Simulation summary

* CrNpMoO6 [P-31c]: r2SCAN+U NV (300 K) 1.1e+20 cm⁻³, energy separation to the next valence band of the same spin 0.18 eV, magnitude of the VBM offset between spin channels 1.44 eV
* CsBa2PuO5 [Immm]: r2SCAN NV (300 K) 9.7e+19 cm⁻³, energy separation to the next valence band of the same spin 0.11 eV, magnitude of the VBM offset between spin channels 1.12 eV